At the v2-sregTM level, a (100) slab of TiSi (titanium monosilicide) (Cmmm, no. 65) (d_slab = 9.0 Å) shows a near-Fermi-level density of states (DOS, window half-width ≈ 0.2 eV) of 0.780 states/eV per atom. At the PBEsol level, SrLaTeSe (R3m) shows a near-Fermi-level density of states (DOS, window half-width ≈ 0.2 eV) of 0.466 states/eV per atom, a ⟨vF⟩ of 4.973 10⁵ m/s, a Voigt–Reuss–Hill shear modulus of 28.89 GPa, an aggregate Young's modulus Y (VRH) of 73.30 GPa, a stiffness matrix element C11 of 89.77 GPa and a stiffness matrix element C12 of 26.50 GPa. According to PBEsol, a (110) slab of Pd2Au3CuSn6 (C2/m, no. 12) (d_slab = 4.1 Å) has a near-Fermi-level density of states (DOS, window half-width ≈ 0.2 eV) of 0.541 states/eV per atom. At the vdW-DF2 level, SrAu6Si (R-3m) shows a near-Fermi-level density of states (DOS, window half-width ≈ 0.2 eV) of 0.329 states/eV per atom. At the HSE06 level, MgLa2NbO6 (R-3, no. 148) shows a near-Fermi-level density of states (DOS, window half-width ≈ 0.2 eV) of 0.350 states/eV per atom. At the EV93 level, Co4PtNi2 (R3m, no. 160) shows a near-Fermi-level density of states (DOS, window half-width ≈ 0.2 eV) of 1.148 states/eV per atom, a spin polarization ratio near the Fermi energy of -74.30 % and a maximum spin magnetic moment on a single atom of 1.861 μB. At the r²SCAN+rVV10 level, Ti8In (I4/mmm) shows a near-Fermi-level density of states (DOS, window half-width ≈ 0.2 eV) of 1.054 states/eV per atom. At the r²SCAN+SOC level, a (001) slab of Ta2Mo2C3 (C2/m, no. 12) (d_slab = 15.6 Å) shows a near-Fermi-level density of states (DOS, window half-width ≈ 0.2 eV) of 0.385 states/eV per atom. At the PBEsol level, a (10-10) slab of MAX-phase Ti2AlN (d_slab = 10.3 Å) shows a near-Fermi-level density of states (DOS, window half-width ≈ 0.2 eV) of 0.746 states/eV per atom. According to r²SCAN, a (100) slab of YNi2Sb2 (P4/nmm, no. 129) (d_slab = 8.7 Å) has a near-Fermi-level density of states (DOS, window half-width ≈ 0.2 eV) of 0.544 states/eV per atom. According to WC, a (10-11) slab of LaY4Al2 (R-3m, no. 166) (d_slab = 13.5 Å) has a near-Fermi-level density of states (DOS, window half-width ≈ 0.2 eV) of 1.488 states/eV per atom. At the LDA level, the (11-20) surface of MgCuS2 (P3m1) (5.7 Å film) shows a near-Fermi-level density of states (DOS, window half-width ≈ 0.2 eV) of 0.848 states/eV per atom. At the PBEsol level, a (11-20) thin film of KPtF6 (potassium hexafluoroplatinate(V)) (about 7 Å thick, with nitrogen in place of the outermost fluorine) shows a near-Fermi-level density of states (DOS, window half-width ≈ 0.2 eV) of 0.508 states/eV per atom. According to vdW-DF-C09, a (10-10) slab of IrCo2NiGa4 (R-3m, no. 166) (d_slab = 3.6 Å) has a near-Fermi-level density of states (DOS, window half-width ≈ 0.2 eV) of 1.076 states/eV per atom, a spin polarization ratio near the Fermi energy of -46.38 % and a maximum spin magnetic moment on a single atom of 1.186 μB. At the PBEsol level, Ba2Mg6In (C2/m) (remark: doubtful) shows a near-Fermi-level density of states (DOS, window half-width ≈ 0.2 eV) of 0.613 states/eV per atom. According to N12, a (100) slab of Ag2Zn8Ga (C2/m, no. 12) (d_slab = 20.1 Å) (remark: doubtful) has a near-Fermi-level density of states (DOS, window half-width ≈ 0.2 eV) of 0.286 states/eV per atom. According to BLYP, the (001) surface of Ta3WMo8 (Immm) (14.3 Å film) has a near-Fermi-level density of states (DOS, window half-width ≈ 0.2 eV) of 0.723 states/eV per atom. According to r²SCAN, a (11-20) slab of V2AlC (vanadium aluminum carbide) (R3m, no. 160) (d_slab = 8.6 Å) has a near-Fermi-level density of states (DOS, window half-width ≈ 0.2 eV) of 0.607 states/eV per atom. According to WC, a (110) slab of Ir2ZnAl (Fm-3m, no. 225) (d_slab = 10.6 Å) (remark: doubtful) has a near-Fermi-level density of states (DOS, window half-width ≈ 0.2 eV) of 0.519 states/eV per atom. At the PBEsol level, Y3RuGa3Ge2 (P-62m, no. 189) shows a near-Fermi-level density of states (DOS, window half-width ≈ 0.2 eV) of 0.371 states/eV per atom, a Voigt–Reuss–Hill shear modulus of 62.02 GPa, an aggregate Young's modulus Y (VRH) of 153.8 GPa, a stiffness matrix element C11 of 155.9 GPa, a stiffness matrix element C12 of 49.92 GPa and a stiffness matrix element C13 of 75.59 GPa. At the HSE06 level, LaAuAs (P3m1, no. 156) shows a near-Fermi-level density of states (DOS, window half-width ≈ 0.2 eV) of 0.504 states/eV per atom and a ⟨vF⟩ of 4.548 10⁵ m/s. At the LDA level, the (101) surface of Hf4MoPd (P4/mmm) (9.4 Å film) shows a near-Fermi-level density of states (DOS, window half-width ≈ 0.2 eV) of 1.298 states/eV per atom. At the rVV10 level, a sheet of MoVS3Se (Cm) (2 layers) shows a near-Fermi-level density of states (DOS, window half-width ≈ 0.2 eV) of 0.608 states/eV per atom. According to HSE06, a (101) slab of La2Cu2Ga (P4/mbm, no. 127) (d_slab = 3.5 Å) has a near-Fermi-level density of states (DOS, window half-width ≈ 0.2 eV) of 0.533 states/eV per atom. At the HSE06 level, a (11-20) thin film of LaFe2Si (thickness ≈ 8 Å, indices referred to the ordered cell, Ni substituted for the outermost Fe) shows a near-Fermi-level density of states (DOS, window half-width ≈ 0.2 eV) of 0.330 states/eV per atom, a spin polarization ratio near the Fermi energy of -9.23 % and a maximum spin magnetic moment on a single atom of 2.729 μB. At the PBEsol level, the (110) surface of TiFeCoSn (F-43m) (8.5 Å film) (remark: doubtful) shows a near-Fermi-level density of states (DOS, window half-width ≈ 0.2 eV) of 0.655 states/eV per atom, a spin polarization ratio near the Fermi energy of -19.78 % and a maximum spin magnetic moment on a single atom of 1.022 μB. According to LDA, a (11-20) slab of TiCuAl (P-6m2, no. 187) (d_slab = 6.3 Å) has a near-Fermi-level density of states (DOS, window half-width ≈ 0.2 eV) of 1.099 states/eV per atom. At the r²SCAN level, the (11-20) surface of V2Ru3Ge2 (R3m) (4.1 Å film) shows a near-Fermi-level density of states (DOS, window half-width ≈ 0.2 eV) of 0.739 states/eV per atom. According to PBEsol, a (111) slab of Sr (strontium) (Im-3m, no. 229) (d_slab = 13.5 Å) has a near-Fermi-level density of states (DOS, window half-width ≈ 0.2 eV) of 1.422 states/eV per atom. At the HSE12 level, a (110) slab of Nb3Ir4Zn (P4/mmm, no. 123) (d_slab = 4.0 Å) shows a near-Fermi-level density of states (DOS, window half-width ≈ 0.2 eV) of 0.476 states/eV per atom. At the r²SCAN level, a (100) thin film of Y2Au2Pb (thickness ≈ 8 Å) (remark: doubtful) shows a near-Fermi-level density of states (DOS, window half-width ≈ 0.2 eV) of 0.615 states/eV per atom. According to WC, BaPd2InAl (P4/nmm, no. 129) (remark: doubtful) has a near-Fermi-level density of states (DOS, window half-width ≈ 0.2 eV) of 0.592 states/eV per atom.